DFT results

HSE run on AlBN2 (R3m), at p = 3 GPa finished: calculated lowest direct bandgap = 5.210 eV
HSE12 run on Sr2CdMoO6 (I4/m) finished: calculated lowest direct bandgap = 4.252 eV
HISS run on LuSnSbO6 (P312) finished: calculated lowest direct bandgap = 5.852 eV
GGA-PBEsol run on Sr2AuAs (Fm-3m) finished: calculated lowest direct bandgap = 0.751 eV
SOGGA run on Ag2GeMoN4 (I-4), constrained to the Na2GeMoN4 lattice finished: calculated lowest direct bandgap = 0.956 eV
B1WC run on CsK3Te2 (P-4m2), constrained to the CsK3Se2 lattice finished: calculated lowest direct bandgap = 3.250 eV
HSEsol run on ZnHfN2 (I-42d) finished: calculated lowest direct bandgap = 3.738 eV
PBEsol0+SOC run on Sr2SnO3Se (Ama2) finished: calculated lowest direct bandgap = 3.851 eV
HSE run on Al4N3P (P-43m), at p = 12 GPa finished: calculated lowest direct bandgap = 0.624 eV
rSCAN run on diamond (carbon), under uniaxial strain of -1.5% in the [110] direction, other dimensions fixed finished: calculated lowest direct bandgap = 5.574 eV; vs experimental value: unstrained C (diamond, Fd-3m): smallest direct gap = 7.4 eV (single crystal, 300 K, type IIa, optical)
MS0 run on HfZrN2O (I4mm), at p = 6 GPa finished: calculated lowest direct bandgap = 2.517 eV
HSE run on YScInN3 (I4mm) finished: calculated lowest direct bandgap = 1.760 eV